Simulation summary

Compound & System & Theory & Remark & Impurity segregation energy from substitutional solution in bulk copper, energetically most favourable site (negative if bound) [eV] \\
\hline
Y at the Σ13 (320)[001] STGB in fcc Cu & A = 0.69 nm² per solute & RPBE & the same calculation in r2SCAN missed its lab check & -1.56 \\